crystal; case; theory; remark; result
reaction Mo((CH3)3CN)2(N(CH3)2)2* → Mo((CH3)3CN)2(N(CH3)2)* + N(CH3)2* on Mo(110) precovered with 1.1 (CH3)3CN per nm²; 1.75 nm² cell; harmonic transition-state theory on rev-vdW-DF2; "this method missed its lab check on clean surfaces' barriers; the barrier may be far too high, as the top wasn't joined to the reactant; no saddle, as the path falls straight to the products; may be too fast, as any rise to the separated fragments isn't counted"; log10 of the reaction probability per collision from the gas (300 °C, if the layer doesn't block it) 0.0
the reaction HCOOH* → HCO* + OH* on Rh(111) precovered with 3.0 CH2CHCH2 per nm²; 1.01 nm² cell; harmonic transition-state theory on rev-vdW-DF2; "this method missed its lab check on clean surfaces' barriers; any barrier to entering the layer is left out"; log10 of the reaction probability per collision from the gas (300 °C, if the layer doesn't block it) -1.9
reaction Cu(hfac)(vtms)* → Cu(vtms)* + hfac* on Al-terminated θ-CuAl2(001) precovered with 21.9 Cu per nm²; 1.83 nm² cell, hfac: hexafluoroacetylacetonate, vtms: vinyltrimethylsilane, SiC5H12; harmonic transition-state theory on rev-vdW-DF2; "this method missed its lab check on clean surfaces' barriers; the saddle has no imaginary mode on a rigid slab; the surface itself rearranges; counts from the reactant's rearranged layer; the layer is metastable; may be too fast, as any rise to the separated fragments isn't counted"; log10 of the reaction probability per collision from the gas (300 °C) 0.0
the reaction NH3* → NH2* + H* on Ru(0001) precovered with 1.9 chd per nm²; 1.59 nm² cell, chd: 1,3-cyclohexadiene; harmonic transition-state theory on optB88-vdW//rev-vdW-DF2; "the same calculation in rev-vdW-DF2 missed its lab check on clean surfaces' barriers; any barrier to entering the layer is left out"; log10 of the reaction probability per collision from the gas (300 °C, if the layer doesn't block it) -3.2
reaction Ir(acac)3* → Ir(CH3C(O)CC(CH3)O)(acac)2* + H* on Ir(111) precovered with 3.7 NH per nm²; 1.61 nm² cell, acac: acetylacetonate; harmonic transition-state theory on rev-vdW-DF2; "this method missed its lab check on clean surfaces' barriers; the layer rearranges into a higher form than its reference, and a lower one may exist; the search may have missed a lower arrangement of the layer; any barrier to entering the layer is left out; may be too fast, as any rise to the separated fragments isn't counted"; log10 of the reaction probability per collision from the gas (300 °C, if the layer doesn't block it) -3.0